First-principles data

IGZO (InGaZnO₄) (P2/m), Fᵢ, ordered-cation model, N↑ − N↓ equivalent to 1 μB at q = 0 and 0 μB at q = -1 by HISS (remark: one vibration describes it poorly; such values missed their lab check) → effective mode energy in charge state 0, one-dimensional 0/-1 configuration coordinate 22 meV, S (q = -1, from the q = 0 geometry) 69, effective mode energy in charge state -1, one-dimensional 0/-1 configuration coordinate 28 meV
the gas-phase dissociative electron attachment e⁻ + SnMe(CF3) → Sn(CF3) + CH3⁻ by ωB97M-V//ωB97X-D3(BJ) (remark: not checked against measurements) → thermodynamic threshold (T = 0 K) 2.37 eV
ligand dissociation step Al(CH₃CH(CH₂)CH₃)2L* → Al(CH₃CH(CH₂)CH₃)L* + CH₃CH(CH₂)CH₃* (L = N,N'-dimethylacetamidinate) on Al/Rh-terminated RhAl(110), Me-amd: N,N'-dimethylacetamidinate by harmonic transition-state theory on RPBE//rev-vdW-DF2 → log10(k_rev/s⁻¹) at 300 °C, per site at unit coverages 0.7, log10 of the reaction probability per incident gas molecule at 300 °C -17.0
silicon (100)-(2×1) with a single chlorine on each dimer atom, etch step (*Si)2(*SiCl)SiCl + HCl(g) → (*Si)2SiCl2 + *SiHCl (HCl breaking the Si-Si dimer bond), 1.18 nm² slab cell by transition-state theory on ωB97M-V//r2SCAN+rVV10 with a CCSD(T) cluster correction (remark: r2SCAN+rVV10 missed its lab check on barriers; a lower path may exist) → log10 of the pseudo-first-order rate constant in s⁻¹ per free site, from the gas at 1 Torr and 25 °C -27.3, log10 of the pseudo-first-order rate constant in s⁻¹ per free site, from the gas at 1 Torr and 250 °C -14.5, log10 of the pseudo-first-order rate constant in s⁻¹ per free site, from the gas at 1 Torr and 600 °C -7.6, common logarithm of the elementary-step rate constant in s⁻¹ at 25 °C, referenced to the adsorbed state -21.1
wurtzite AlN with Sb on 25% of the cation sites, stress-free, one quasi-random Al36Sb12N48 cell by GGA-PBEsol → ε⊥(0) relative to c at fixed strain 21.86, static relative permittivity εr along c at constant strain 20.94
(2×2)-O/Ru(0001) (0.25 ML, hcp hollow), B atom (bonded to 3 F, and to O of the surface) of intact adsorbed BF3, adsorption density 0.99 nm⁻² by PBEsol ΔSCF on r2SCAN+rVV10 geometries (remark: its lab check passed, but had no case like this) → binding energy Eb of the boron 1s level with respect to the Fermi energy after calibration to one experimental line 193.13 eV
Al₂O₃ on gallium-terminated (001) GaAs, Al atom (bonded to 4 O at 1.75 to 1.81 Å; 1.0 Å into the amorphous Al2O3 from the interface) in a stack by HSE06 ΔSCF (remark: atoms' shifts narrowly missed their lab check; one small model of the interface; the frozen core made Al's shifts 12% off in test molecules) → core-level shift (CLS) of Al 2p from its mean binding energy at interior sites of the amorphous Al₂O₃ -0.48 eV
subsurface Cl interstitial at the Si-terminated CoSi₂(111) surface, 2.0 chlorine atoms per nm², in the most stable of the sites lying up to 2.58 Å under the surface by rev-vdW-DF2 (remark: metastable, as a structure with a displaced host atom lies over 1 eV lower) → largest host-lattice atomic displacement u_max 0.82 Å, energy penalty for host lattice deformation 3.75 eV
gaseous SeEtCl, name: chloro(ethyl)selenium by binary-encounter-Bethe (BEB) theory on Hartree-Fock orbitals with an ωB97M-V threshold (remark: not checked against measurements) → Maxwellian-averaged ionization rate coefficient at an electron temperature of 2 eV 4.6e-16 m³/s, Maxwellian-averaged ionization rate coefficient at an electron temperature of 3 eV 3.2e-15 m³/s, Maxwellian-averaged ionization rate coefficient at an electron temperature of 5 eV 1.9e-14 m³/s, Maxwellian-averaged ionization rate coefficient at an electron temperature of 10 eV 9.4e-14 m³/s
gas-phase dissociative electron attachment e⁻ + WF6(NHMe2) → WF5(NHMe2)⁻ + F by B2GP-PLYP-D3(BJ)//ωB97X-D3(BJ) (remark: not checked against measurements) → thermodynamic threshold (T = 0 K) 2.29 eV
clean (111) surface of copper, surface Cu atom (bonded to 9 Cu, and to Cl and Zr of the adsorbate; 0.1 Å above the adsorbate-free surface's top heavy atom; one of 4 alike) beside intact adsorbed ZrCl4, adsorption density 1.14 nm⁻² by r2SCAN on r2SCAN+rVV10 geometries → net Bader charge of the copper atom in the ground state 0.11 e, final-state partial charge on Cu from Bader analysis, including the charge of the core hole 0.61 e
the gas-phase dissociative ionization e⁻ + MoCl4(PMe3) → MoCl4⁺ + PMe3 + 2 e⁻ by ωB97M-V//ωB97X-D3(BJ) (remark: not checked against measurements) → thermodynamic threshold (T = 0 K) 10.41 eV